LDA gives Au₅In (space group P6̄m2, No. 187) an enthalpy of formation of 0.0 eV atom⁻¹. GGA-PBEsol predicts that InPS2Se2 (space group P1) has an enthalpy of formation of -0.3 eV atom⁻¹. GGA-PBEsol predicts that SrPdBi2O6 (space group R3) has an enthalpy of formation of -1.3 eV atom⁻¹. OFR2 predicts that ordered W₀.₇₅Mo₀.₂₅ (space group Pm3̄n, No. 223) has an enthalpy of formation of 0.1 eV atom⁻¹. r2SCAN-L predicts that ScZn₅ (space group F4̄3m, No. 216) has an enthalpy of formation of -0.1 eV atom⁻¹. rev-vdW-DF2 predicts that Ga2Sb2TeS3Se2 (space group P1) (remark: doubtful: it includes the strain energy of another functional's geometry) has an enthalpy of formation of -0.3 eV atom⁻¹. WC gives Ti3Pd (space group Pm-3n) an enthalpy of formation of -0.4 eV atom⁻¹. AM05 predicts that BaCuSn₃ (space group I4mm, No. 107) has an enthalpy of formation of -0.4 eV atom⁻¹.